Relaxed structures from a DFT study of interstitial Mo at the 90° Shockley partial in Si (Fd-3m)

They can include metastable forms and reference structures, such as a clean host or a free molecule. Learned potentials proposed many of the starting structures, and made any amorphous part.

The defect in the dipole's cell (MoSi576, charge +1, net moment 1 μB), relaxed in r2SCAN:
577
Lattice="18.8433 -18.9121 -0.0004 21.0148 18.9121 -0.0003 0 0 15.3992" pbc="T T T"
Si 16.456 -12.987 0.05
Si 23.083 -12.991 0.042
Si 18.671 -12.201 0.04
Si 25.258 -12.16 0.033
Si 11.93 -9.847 0.034
Si 14.169 -9.046 0
Si 9.705 -5.787 0.048
Si 30.719 5.8 0.047
Si 26.256 9.058 0.001
Si 21.787 9.853 -0.002
Si 28.495 9.859 0.034
Si 15.174 12.166 0.045
Si 21.756 12.213 0.042
Si 17.346 13.004 0.048
Si 21.007 -16.15 0.105
Si 16.557 -15.346 0.095
Si 7.475 -6.655 0.053
Si 9.695 -3.371 0.068
Si 31.759 -2.893 0.137
Si 5.066 -2.748 0.111
Si 35.36 2.762 0.11
Si 8.647 2.895 0.127
Si 30.731 3.383 0.067
Si 4.341 3.568 0.102
Si 32.95 6.667 0.052
Si 23.97 13 0.051
Si 17.242 15.356 0.104
Si 23.87 15.359 0.096
Si 19.419 16.164 0.106
Si 37.947 -0.39 0.198
Si 2.481 0.404 0.198
Si 4.738 -0.392 0.263
Si 35.69 0.407 0.263
Si 31.367 -0.597 0.514
Si 9.089 0.617 0.533
Si 29.107 -0.558 1.383
Si 11.36 0.627 1.421
Si 15.743 -0.394 1.686
Si 22.412 -0.381 1.748
Si 18.006 0.397 1.748
Si 24.675 0.406 1.689
Si 30.761 -6.801 1.829
Si 24.094 -6.715 1.846
Mo 28.547 -5.235 1.816
Si 13.147 -3.472 1.821
Si 19.899 -3.538 1.822
Si 26.418 -3.542 1.801
Si 28.623 -2.785 1.848
Si 15.448 -2.739 1.814
Si 22.134 -2.73 1.812
Si 18.286 2.746 1.811
Si 24.974 2.752 1.816
Si 11.777 2.908 1.781
Si 27.274 3.482 1.822
Si 13.991 3.594 1.798
Si 20.522 3.553 1.823
Si 14.055 5.932 1.839
Si 15.293 -9.837 1.929
Si 21.94 -9.848 1.914
Si 28.518 -9.813 1.863
Si 17.525 -9.053 1.916
Si 24.144 -9.06 1.903
Si 17.557 -6.69 1.872
Si 26.278 -5.965 1.865
Si 13.084 -5.853 1.877
Si 19.789 -5.896 1.862
Si 20.631 5.911 1.864
Si 27.34 5.864 1.879
Si 16.26 6.702 1.863
Si 22.864 6.703 1.874
Si 9.686 6.785 1.857
Si 16.285 9.046 1.907
Si 22.899 9.065 1.918
Si 11.892 9.798 1.869
Si 25.13 9.848 1.93
Si 18.48 9.855 1.917
Si 17.695 -16.14 2.028
Si 19.892 -15.349 2.021
Si 13.091 -13.014 1.983
Si 19.784 -12.993 1.971
Si 15.319 -12.207 1.969
Si 21.983 -12.202 1.962
Si 10.814 -9.024 1.96
Si 10.827 -6.619 1.96
Si 32.923 -5.967 1.973
Si 6.318 -5.886 1.984
Si 32.861 -3.642 2.039
Si 6.244 -3.514 2.023
Si 34.991 -2.753 2.04
Si 8.465 -2.649 2.03
Si 31.961 2.661 2.029
Si 5.437 2.767 2.038
Si 34.183 3.526 2.022
Si 7.566 3.656 2.04
Si 7.505 5.988 1.966
Si 29.597 6.63 1.96
Si 29.61 9.035 1.96
Si 18.446 12.209 1.964
Si 25.107 12.219 1.97
Si 20.643 13.006 1.973
Si 20.534 15.361 2.023
Si 22.731 16.153 2.029
Si 1.411 -0.398 2.117
Si 39.018 0.412 2.116
Si 34.626 -0.407 2.214
Si 5.805 0.42 2.212
Si 8.085 -0.312 2.392
Si 32.345 0.321 2.393
Si 12.374 -0.305 3.416
Si 28.047 0.304 3.416
Si 25.748 -0.392 3.591
Si 14.668 0.406 3.586
Si 16.55 -3.537 3.745
Si 23.2 -3.523 3.741
Si 18.811 -2.747 3.743
Si 25.423 -2.733 3.735
Si 12.024 -2.646 3.738
Si 19.081 -0.397 3.679
Si 21.337 0.412 3.68
Si 14.998 2.749 3.715
Si 28.402 2.652 3.737
Si 21.609 2.763 3.744
Si 17.22 3.54 3.74
Si 23.87 3.551 3.747
Si 10.774 3.754 3.732
Si 18.637 -9.841 3.846
Si 25.225 -9.829 3.839
Si 27.43 -9.077 3.791
Si 14.168 -9.047 3.849
Si 20.852 -9.048 3.836
Si 27.396 -6.766 3.818
Si 14.197 -6.666 3.807
Si 20.878 -6.69 3.792
Si 29.651 -6.069 3.835
Si 16.451 -5.9 3.792
Si 23.092 -5.877 3.794
Si 29.636 -3.697 3.778
Si 17.326 5.896 3.783
Si 23.971 5.913 3.793
Si 10.781 6.058 3.772
Si 13 6.735 3.768
Si 19.539 6.701 3.794
Si 26.226 6.677 3.808
Si 13.006 9.055 3.789
Si 19.573 9.059 3.837
Si 15.201 9.835 3.834
Si 21.787 9.853 3.848
Si 16.557 -15.346 3.945
Si 16.456 -12.987 3.9
Si 23.081 -12.993 3.894
Si 18.671 -12.2 3.89
Si 25.255 -12.164 3.885
Si 11.929 -9.847 3.883
Si 7.475 -6.655 3.903
Si 9.705 -5.787 3.897
Si 9.695 -3.371 3.918
Si 30.73 3.38 3.917
Si 30.719 5.798 3.897
Si 32.95 6.665 3.902
Si 26.256 9.058 3.85
Si 28.495 9.858 3.884
Si 15.179 12.168 3.886
Si 21.756 12.213 3.892
Si 17.349 13.005 3.895
Si 23.971 12.999 3.901
Si 23.87 15.359 3.946
Si 21.006 -16.151 3.955
Si 31.786 -2.89 3.975
Si 5.066 -2.748 3.961
Si 37.948 -0.39 4.048
Si 2.481 0.404 4.048
Si 35.36 2.761 3.961
Si 8.647 2.895 3.977
Si 4.339 3.566 3.952
Si 17.243 15.356 3.955
Si 19.42 16.165 3.956
Si 4.738 -0.392 4.114
Si 35.691 0.406 4.115
Si 31.334 -0.613 4.383
Si 9.089 0.617 4.383
Si 29.062 -0.616 5.278
Si 11.36 0.627 5.271
Si 15.743 -0.394 5.535
Si 24.673 0.413 5.54
Si 22.412 -0.381 5.599
Si 18.005 0.397 5.598
Si 11.777 2.908 5.632
Si 13.991 3.595 5.648
Si 28.521 -9.81 5.719
Si 30.776 -6.8 5.735
Si 17.557 -6.69 5.721
Si 24.161 -6.695 5.716
Si 13.084 -5.853 5.727
Si 19.79 -5.897 5.713
Si 26.359 -5.905 5.71
Si 26.416 -3.575 5.668
Si 13.148 -3.472 5.671
Si 19.898 -3.538 5.671
Si 28.621 -2.887 5.671
Si 15.448 -2.74 5.664
Si 22.133 -2.73 5.663
Si 18.286 2.746 5.661
Si 24.973 2.756 5.666
Si 27.275 3.481 5.671
Si 20.522 3.553 5.673
Si 14.055 5.933 5.689
Si 20.632 5.911 5.714
Si 27.34 5.863 5.726
Si 16.26 6.704 5.713
Si 22.864 6.703 5.723
Si 9.687 6.787 5.711
Si 11.904 9.792 5.711
Si 13.091 -13.014 5.833
Si 19.785 -12.992 5.821
Si 15.318 -12.207 5.819
Si 21.983 -12.199 5.812
Si 15.294 -9.837 5.779
Si 21.945 -9.844 5.765
Si 17.525 -9.053 5.766
Si 10.814 -9.024 5.809
Si 24.142 -9.038 5.757
Si 10.827 -6.619 5.81
Si 32.946 -5.975 5.821
Si 6.319 -5.886 5.833
Si 7.507 5.988 5.817
Si 29.597 6.63 5.81
Si 16.283 9.048 5.756
Si 29.61 9.035 5.809
Si 22.899 9.065 5.767
Si 25.131 9.848 5.78
Si 18.479 9.856 5.767
Si 18.445 12.21 5.814
Si 25.108 12.219 5.819
Si 20.642 13.006 5.823
Si 17.695 -16.14 5.878
Si 19.892 -15.348 5.872
Si 32.86 -3.647 5.894
Si 6.244 -3.514 5.873
Si 34.989 -2.754 5.89
Si 8.465 -2.649 5.879
Si 31.96 2.661 5.879
Si 5.437 2.767 5.888
Si 34.181 3.526 5.872
Si 7.566 3.657 5.89
Si 20.534 15.361 5.873
Si 22.731 16.153 5.879
Si 1.411 -0.399 5.967
Si 39.017 0.412 5.967
Si 34.621 -0.408 6.062
Si 5.805 0.421 6.062
Si 8.085 -0.312 6.242
Si 32.34 0.323 6.24
Si 12.374 -0.305 7.266
Si 28.046 0.323 7.27
Si 25.752 -0.386 7.439
Si 14.668 0.406 7.436
Si 19.081 -0.396 7.529
Si 21.336 0.413 7.53
Si 27.419 -9.05 7.639
Si 20.88 -6.689 7.642
Si 27.423 -6.73 7.623
Si 29.638 -6.045 7.619
Si 16.451 -5.9 7.641
Si 23.093 -5.883 7.633
Si 29.65 -3.743 7.6
Si 16.55 -3.537 7.595
Si 23.194 -3.526 7.593
Si 18.81 -2.747 7.592
Si 25.412 -2.727 7.579
Si 12.024 -2.646 7.588
Si 14.999 2.749 7.564
Si 28.399 2.662 7.59
Si 21.609 2.764 7.594
Si 17.22 3.54 7.589
Si 23.87 3.553 7.597
Si 10.774 3.753 7.584
Si 17.326 5.897 7.632
Si 23.971 5.915 7.644
Si 10.781 6.058 7.624
Si 12.999 6.737 7.619
Si 19.54 6.701 7.643
Si 13.006 9.058 7.643
Si 16.456 -12.987 7.749
Si 23.082 -12.993 7.743
Si 18.671 -12.2 7.74
Si 25.254 -12.161 7.735
Si 11.93 -9.846 7.733
Si 18.637 -9.841 7.695
Si 25.224 -9.827 7.685
Si 14.169 -9.046 7.699
Si 20.852 -9.047 7.685
Si 14.197 -6.666 7.656
Si 9.705 -5.787 7.747
Si 30.719 5.799 7.747
Si 26.227 6.676 7.657
Si 19.573 9.059 7.686
Si 26.256 9.057 7.7
Si 15.202 9.834 7.687
Si 21.787 9.853 7.697
Si 28.495 9.859 7.733
Si 15.181 12.166 7.744
Si 21.756 12.213 7.741
Si 17.351 13.005 7.747
Si 23.971 13 7.75
Si 21.006 -16.151 7.804
Si 16.556 -15.346 7.795
Si 7.475 -6.654 7.753
Si 9.695 -3.371 7.767
Si 31.776 -2.882 7.829
Si 5.066 -2.748 7.811
Si 35.359 2.761 7.81
Si 8.647 2.895 7.827
Si 30.73 3.383 7.767
Si 4.339 3.567 7.802
Si 32.95 6.667 7.752
Si 17.243 15.357 7.805
Si 23.869 15.359 7.796
Si 19.42 16.164 7.806
Si 37.946 -0.391 7.897
Si 2.482 0.404 7.898
Si 4.738 -0.392 7.963
Si 35.688 0.405 7.963
Si 31.334 -0.604 8.231
Si 9.089 0.617 8.232
Si 29.064 -0.613 9.121
Si 11.36 0.626 9.121
Si 15.743 -0.394 9.386
Si 22.413 -0.381 9.448
Si 18.005 0.398 9.448
Si 24.675 0.413 9.387
Si 30.746 -6.79 9.543
Si 26.365 -5.921 9.54
Si 26.429 -3.583 9.501
Si 13.148 -3.472 9.521
Si 19.895 -3.538 9.521
Si 28.641 -2.892 9.493
Si 15.447 -2.739 9.514
Si 22.128 -2.73 9.511
Si 18.286 2.747 9.511
Si 24.973 2.757 9.516
Si 11.777 2.907 9.482
Si 27.275 3.485 9.523
Si 13.991 3.594 9.498
Si 20.521 3.554 9.522
Si 14.056 5.932 9.537
Si 15.294 -9.836 9.629
Si 21.945 -9.844 9.614
Si 28.518 -9.799 9.562
Si 17.526 -9.053 9.615
Si 24.14 -9.037 9.603
Si 17.557 -6.69 9.572
Si 24.161 -6.694 9.558
Si 13.084 -5.852 9.576
Si 19.789 -5.897 9.562
Si 20.631 5.912 9.564
Si 27.34 5.865 9.579
Si 16.261 6.702 9.563
Si 22.864 6.704 9.574
Si 9.685 6.796 9.557
Si 16.285 9.045 9.606
Si 22.898 9.066 9.617
Si 11.901 9.806 9.563
Si 25.13 9.849 9.629
Si 18.48 9.855 9.617
Si 17.695 -16.14 9.728
Si 19.892 -15.348 9.721
Si 13.092 -13.014 9.683
Si 19.785 -12.992 9.671
Si 15.319 -12.207 9.668
Si 21.983 -12.198 9.661
Si 10.815 -9.023 9.659
Si 10.827 -6.619 9.66
Si 32.921 -5.977 9.667
Si 6.319 -5.885 9.684
Si 32.858 -3.646 9.74
Si 6.244 -3.513 9.722
Si 34.987 -2.755 9.74
Si 8.465 -2.649 9.729
Si 31.96 2.662 9.729
Si 5.437 2.768 9.738
Si 34.182 3.527 9.721
Si 7.566 3.658 9.739
Si 7.507 5.99 9.665
Si 29.597 6.632 9.66
Si 29.61 9.036 9.659
Si 18.449 12.209 9.663
Si 25.107 12.22 9.669
Si 20.645 13.006 9.673
Si 20.533 15.361 9.724
Si 22.73 16.153 9.729
Si 1.411 -0.399 9.816
Si 39.018 0.412 9.814
Si 34.621 -0.408 9.912
Si 5.805 0.421 9.912
Si 8.085 -0.311 10.092
Si 32.341 0.325 10.089
Si 12.374 -0.305 11.116
Si 28.05 0.313 11.118
Si 25.754 -0.389 11.285
Si 14.667 0.407 11.286
Si 29.631 -6.04 11.438
Si 29.648 -3.737 11.441
Si 16.549 -3.537 11.445
Si 23.195 -3.526 11.437
Si 18.81 -2.747 11.442
Si 25.414 -2.73 11.408
Si 12.024 -2.646 11.438
Si 19.081 -0.396 11.379
Si 21.337 0.414 11.378
Si 28.402 2.656 11.44
Si 14.998 2.75 11.415
Si 21.608 2.764 11.443
Si 17.22 3.54 11.44
Si 23.869 3.553 11.446
Si 10.773 3.755 11.432
Si 18.637 -9.84 11.545
Si 25.223 -9.827 11.531
Si 27.419 -9.051 11.489
Si 14.169 -9.046 11.549
Si 20.852 -9.047 11.534
Si 14.196 -6.665 11.506
Si 20.881 -6.689 11.49
Si 27.418 -6.731 11.467
Si 16.449 -5.899 11.49
Si 23.095 -5.883 11.475
Si 17.326 5.897 11.484
Si 23.971 5.915 11.493
Si 10.78 6.061 11.469
Si 12.999 6.733 11.467
Si 19.54 6.701 11.494
Si 26.225 6.68 11.507
Si 13.008 9.052 11.483
Si 19.572 9.059 11.538
Si 26.255 9.06 11.55
Si 15.202 9.833 11.536
Si 21.787 9.853 11.548
Si 16.557 -15.346 11.645
Si 16.456 -12.986 11.599
Si 23.082 -12.993 11.592
Si 18.671 -12.2 11.59
Si 25.254 -12.161 11.583
Si 11.93 -9.846 11.583
Si 7.475 -6.654 11.603
Si 9.706 -5.786 11.597
Si 9.695 -3.371 11.617
Si 30.73 3.385 11.616
Si 30.719 5.801 11.596
Si 32.95 6.667 11.602
Si 28.495 9.859 11.583
Si 15.183 12.167 11.579
Si 21.755 12.213 11.593
Si 17.352 13.006 11.594
Si 23.97 12.999 11.601
Si 23.87 15.359 11.646
Si 21.006 -16.151 11.654
Si 31.776 -2.883 11.678
Si 5.066 -2.748 11.661
Si 37.949 -0.39 11.746
Si 2.481 0.404 11.747
Si 35.36 2.762 11.659
Si 8.647 2.895 11.676
Si 4.339 3.567 11.652
Si 17.239 15.356 11.656
Si 19.417 16.164 11.657
Si 4.738 -0.392 11.813
Si 35.694 0.407 11.809
Si 31.339 -0.605 12.081
Si 9.089 0.617 12.082
Si 29.069 -0.624 12.972
Si 11.36 0.627 12.97
Si 15.743 -0.394 13.235
Si 24.677 0.411 13.234
Si 30.793 -6.809 13.314
Si 26.416 -3.578 13.337
Si 28.628 -2.906 13.344
Si 22.414 -0.38 13.296
Si 18.005 0.397 13.297
Si 11.777 2.908 13.33
Si 13.991 3.596 13.349
Si 28.518 -9.802 13.409
Si 17.555 -6.69 13.42
Si 24.162 -6.696 13.401
Si 13.084 -5.853 13.427
Si 19.786 -5.896 13.407
Si 26.362 -5.908 13.38
Si 13.148 -3.473 13.371
Si 19.897 -3.538 13.371
Si 15.448 -2.74 13.364
Si 22.132 -2.728 13.358
Si 18.286 2.746 13.361
Si 24.973 2.756 13.364
Si 27.273 3.489 13.367
Si 20.522 3.553 13.372
Si 14.055 5.934 13.39
Si 20.632 5.912 13.414
Si 27.339 5.869 13.426
Si 16.26 6.704 13.413
Si 22.864 6.702 13.424
Si 9.686 6.793 13.407
Si 11.905 9.787 13.411
Si 13.093 -13.012 13.532
Si 19.785 -12.992 13.521
Si 15.32 -12.206 13.518
Si 21.983 -12.198 13.511
Si 15.294 -9.836 13.478
Si 21.946 -9.844 13.463
Si 17.525 -9.052 13.465
Si 10.815 -9.023 13.509
Si 24.142 -9.038 13.451
Si 10.827 -6.619 13.51
Si 32.95 -5.972 13.516
Si 6.319 -5.886 13.533
Si 7.507 5.989 13.514
Si 29.597 6.632 13.509
Si 16.283 9.048 13.457
Si 29.61 9.036 13.509
Si 22.899 9.065 13.468
Si 25.131 9.849 13.48
Si 18.478 9.855 13.468
Si 18.443 12.209 13.515
Si 25.107 12.219 13.52
Si 20.64 13.005 13.524
Si 17.695 -16.14 13.578
Si 19.892 -15.348 13.571
Si 32.849 -3.646 13.593
Si 6.244 -3.513 13.572
Si 34.982 -2.756 13.593
Si 8.465 -2.649 13.579
Si 31.963 2.668 13.576
Si 5.437 2.768 13.587
Si 34.184 3.529 13.571
Si 7.567 3.658 13.589
Si 20.533 15.361 13.573
Si 22.731 16.153 13.579
Si 1.41 -0.399 13.666
Si 39.017 0.412 13.665
Si 34.632 -0.407 13.757
Si 5.805 0.421 13.762
Si 8.085 -0.312 13.942
Si 32.359 0.334 13.926
Si 28.038 0.329 14.941
Si 12.374 -0.305 14.965
Si 25.75 -0.39 15.136
Si 14.667 0.406 15.135
Si 29.711 -6.124 15.22
Si 19.082 -0.397 15.228
Si 21.337 0.412 15.228
Si 27.431 -9.054 15.345
Si 20.872 -6.689 15.337
Si 27.438 -6.736 15.278
Si 16.451 -5.899 15.341
Si 23.081 -5.874 15.303
Si 29.645 -3.779 15.273
Si 16.55 -3.537 15.295
Si 23.197 -3.52 15.288
Si 18.812 -2.748 15.292
Si 25.421 -2.733 15.251
Si 12.024 -2.646 15.288
Si 14.998 2.749 15.264
Si 28.399 2.667 15.284
Si 21.609 2.763 15.293
Si 17.22 3.54 15.289
Si 23.871 3.55 15.297
Si 10.773 3.754 15.281
Si 17.326 5.896 15.332
Si 23.971 5.913 15.344
Si 10.781 6.058 15.318
Si 12.998 6.738 15.32
Si 19.539 6.701 15.344
Si 13.003 9.06 15.345
Si 18.636 -9.841 15.395
Si 25.23 -9.825 15.377
Si 20.852 -9.048 15.382
Si 14.197 -6.666 15.356
Si 26.226 6.677 15.358
Si 19.573 9.059 15.387
Si 15.199 9.834 15.389
